Calculated properties

Formula & Symmetry & Case & Method & Theoretical maximum gap around the Fermi energy [eV] & Theoretical energy separation between the highest filled and lowest empty states [eV] \\
\hline
As2Sb2SeTe5 & Cm, monoclinic & neutral As_{i}, 30-atom simulation cell & PBE+D3 & 0.378 & 0.000 \\